First-principles data

α-alumina (space group R-3c), nitrogen substituting for oxygen adjacent to an oxygen vacancy, spin magnetic moments of 0 and 1 μB in charge states +3 and +2, respectively, metastable in charge state +2 by DD-r²SCAN (remark: it has rearranged away from the named sites; a lower electronic state was found; one vibration describes it poorly; such values missed their lab check) → electron–phonon coupling strength (Huang–Rhys factor) in charge state +3, from the geometry of charge state +2 64, ħΩ (charge +3, +3/+2 configuration coordinate) 46 meV, electron–phonon coupling strength (Huang–Rhys factor) in charge state +2, from the geometry of charge state +3 85, ħΩ (charge +2, +3/+2 configuration coordinate) 56 meV
germanium, substitutional sulfur dopant adjacent to a substitutional tin dopant, spin magnetic moments of 1 and 0 μB in charge states +1 and 0, respectively by HSE06 hybrid DFT (remark: it has rearranged away from the named sites; one vibration describes it poorly; from an extrapolated curve; such values missed their lab check) → electron–phonon coupling strength (Huang–Rhys factor) in charge state +1, from the geometry of charge state 0 44
monoclinic zirconia (space group P2_1/c), silver substituting for zirconium, spin magnetic moments of 0 and 1 μB in charge states +1 and 0, respectively by HSE06 hybrid DFT (remark: the same atoms are lower as another defect; the spin is unsure; one charge is never the lowest (negative U); one vibration describes it poorly; from an extrapolated curve; such values missed their lab check) → electron–phonon coupling strength (Huang–Rhys factor) in charge state +1, from the geometry of charge state 0 50
monoclinic HfO2 (space group P21/c), Si on Hf's site next to Si on Hf's site, net spin 0 μB at charge 0 and 1 μB at charge -1 by r2SCAN meta-GGA (remark: one charge is never the lowest (negative U); one vibration describes it poorly; from an extrapolated curve; such values missed their lab check) → electron–phonon coupling strength (Huang–Rhys factor) in charge state -1, from the geometry of charge state 0 66
cubic Y2O3 (space group Ia-3), interstitial O, net spin 0 μB at charge 0 and 1 μB at charge -1, in a metastable form at charge 0 by HISS (remark: a lower electronic state was found; one charge is never the lowest (negative U); one vibration describes it poorly; from an extrapolated curve; such values missed their lab check) → electron–phonon coupling strength (Huang–Rhys factor) in charge state -1, from the geometry of charge state 0 150
zinc-blende GaAs (space group F-43m), Se on As's site next to a vacancy of As, net spin 1 μB at charge +1 and 0 μB at charge 0 by HSE06 hybrid DFT (remark: one charge is never the lowest (negative U); one vibration describes it poorly; from an extrapolated curve; such values missed their lab check) → electron–phonon coupling strength (Huang–Rhys factor) in charge state +1, from the geometry of charge state 0 53
bixbyite In2O3 (space group Ia-3), As on O's site, net spin 0 μB at charge +3 and 1 μB at charge +2, in a metastable form at charge +3 by DD-r²SCAN (remark: it has rearranged away from the named sites; a lower electronic state was found; one charge is never the lowest (negative U); one vibration describes it poorly; such values missed their lab check) → electron–phonon coupling strength (Huang–Rhys factor) in charge state +3, from the geometry of charge state +2 45, ħΩ (charge +3, +3/+2 configuration coordinate) 51 meV, ħΩ (charge +2, +3/+2 configuration coordinate) 35 meV
cubic calcium fluoride, oxygen substituting for fluorine, spin magnetic moments of 0 and 1 μB in charge states +1 and 0, respectively by DD-r²SCAN (remark: a lower electronic state was found; one vibration describes it poorly; such values missed their lab check) → electron–phonon coupling strength (Huang–Rhys factor) in charge state +1, from the geometry of charge state 0 53, ħΩ (charge +1, +1/0 configuration coordinate) 78 meV, electron–phonon coupling strength (Huang–Rhys factor) in charge state 0, from the geometry of charge state +1 200, ħΩ (charge 0, +1/0 configuration coordinate) 32 meV, emission bandwidth at 0 K for electron capture by a center of charge +1 1.47 eV